Calculated properties

compound & system & functional & remark & Ead (negative values indicate attraction to the surface) [eV] \\
\hline
Et2S adsorbed on α-cristobalite SiO2(101) with 4.9 single silanols per nm² & associative (non-dissociative) adsorption at 0.61 nm⁻² & HSE06-D3//r2SCAN+rVV10 & the same calculation in r2SCAN+rVV10 missed its lab check & -0.82 \\